Computed values

Ir(acac)(CO)2 + GeH4 → IrH(CO)2 + GeH3OC(CH3)(CHC(CH3)(O)) (ligand exchange, gas phase), acac: acetylacetonate; ωB97M-V//ωB97X-D3(BJ); transmission coefficient κ (Eckart tunneling, highest TS, 100 °C): 1; transmission coefficient κ (Eckart tunneling, highest TS, 200 °C): 1; transmission coefficient κ (Eckart tunneling, highest TS, 300 °C): 1; transmission coefficient κ (Eckart tunneling, highest TS, 400 °C): 1
protonolysis reaction BHCl2(g) + H2(g) → BH2Cl(g) + HCl(g); ωB97M-V//ωB97X-D3(BJ); transmission coefficient κ (Eckart tunneling, highest TS, 100 °C): 1.9; transmission coefficient κ (Eckart tunneling, highest TS, 200 °C): 1.5; transmission coefficient κ (Eckart tunneling, highest TS, 300 °C): 1.3; transmission coefficient κ (Eckart tunneling, highest TS, 400 °C): 1.2
the gas-phase ligand exchange TaBr5 + BCl3 → TaBr4Cl + BBrCl2; ωB97M-V//ωB97X-D3(BJ); transmission coefficient κ (Eckart tunneling, highest TS, 100 °C): 1; transmission coefficient κ (Eckart tunneling, highest TS, 200 °C): 1; transmission coefficient κ (Eckart tunneling, highest TS, 300 °C): 1; transmission coefficient κ (Eckart tunneling, highest TS, 400 °C): 1
bimolecular gas-phase exchange Al(CH3)2Cl + SiH(CH3)3 → AlH(CH3)Cl + Si(CH3)4; ωB97M-V//ωB97X-D3(BJ); transmission coefficient κ (Eckart tunneling, highest TS, 100 °C): 1; transmission coefficient κ (Eckart tunneling, highest TS, 200 °C): 1; transmission coefficient κ (Eckart tunneling, highest TS, 300 °C): 1; transmission coefficient κ (Eckart tunneling, highest TS, 400 °C): 1
the gas-phase abstraction Ru(MeCp)2 + O → Ru(cyclo[C(CH2)CHCHCHCH])(MeCp) + OH; ωB97M-V//ωB97X-D3(BJ); transmission coefficient κ (Eckart tunneling, highest TS, 100 °C): 2.1; transmission coefficient κ (Eckart tunneling, highest TS, 200 °C): 1.7; transmission coefficient κ (Eckart tunneling, highest TS, 300 °C): 1.4; transmission coefficient κ (Eckart tunneling, highest TS, 400 °C): 1.3
reaction MoO2I2 + (CH3)3CNH2 → MoO2((CH3)3CNH)I + HI in the gas phase; ωB97M-V//ωB97X-D3(BJ); transmission coefficient κ (Eckart tunneling, highest TS, 100 °C): 1.8; transmission coefficient κ (Eckart tunneling, highest TS, 200 °C): 1.4; transmission coefficient κ (Eckart tunneling, highest TS, 300 °C): 1.3; transmission coefficient κ (Eckart tunneling, highest TS, 400 °C): 1.2
the gas-phase protolysis RhF6 + CH3CH2OH → Rh(CH3CH2O)F5 + HF; ωB97M-V//ωB97X-D3(BJ); quartet-path Eckart tunneling coefficient at the highest TS at 100 °C: 1; quartet-path Eckart tunneling coefficient at the highest TS at 200 °C: 1; quartet-path Eckart tunneling coefficient at the highest TS at 300 °C: 1; quartet-path Eckart tunneling coefficient at the highest TS at 400 °C: 1
the gas-phase reaction Hf(CH3CH(CH3)O)4 + SiH3NHSiH3 → Hf(CH3CH(CH3)O)3(N(SiH3)2) + CH3CH(CH3)OH, second reactant: a molecular model of an imide bridge; surface modeled: silicon nitride; ωB97M-V//ωB97X-D3(BJ); transmission coefficient κ (Eckart tunneling, highest TS, 100 °C): 1; transmission coefficient κ (Eckart tunneling, highest TS, 200 °C): 1; transmission coefficient κ (Eckart tunneling, highest TS, 300 °C): 1; transmission coefficient κ (Eckart tunneling, highest TS, 400 °C): 1
the gas-phase ligand exchange TiBr4 + In(CH3)3 → Ti(CH3)Br3 + In(CH3)2Br; ωB97M-V//ωB97X-D3(BJ); transmission coefficient κ (Eckart tunneling, highest TS, 100 °C): 1; transmission coefficient κ (Eckart tunneling, highest TS, 200 °C): 1; transmission coefficient κ (Eckart tunneling, highest TS, 300 °C): 1; transmission coefficient κ (Eckart tunneling, highest TS, 400 °C): 1
protonolysis reaction RuF5(g) + HCl(g) → RuClF4(g) + HF(g); ωB97M-V//ωB97X-D3(BJ); transmission coefficient κ (Eckart tunneling, highest TS, 100 °C): 1; transmission coefficient κ (Eckart tunneling, highest TS, 200 °C): 1; transmission coefficient κ (Eckart tunneling, highest TS, 300 °C): 1; transmission coefficient κ (Eckart tunneling, highest TS, 400 °C): 1
vapor-phase conversion of Sn(CH3)4 and CH3 into Sn(CH2)(CH3)3 and CH4 by an abstraction mechanism; ωB97M-V//ωB97X-D3(BJ); transmission coefficient κ (Eckart tunneling, highest TS, 100 °C): 14; transmission coefficient κ (Eckart tunneling, highest TS, 200 °C): 4.6; transmission coefficient κ (Eckart tunneling, highest TS, 300 °C): 2.7; transmission coefficient κ (Eckart tunneling, highest TS, 400 °C): 2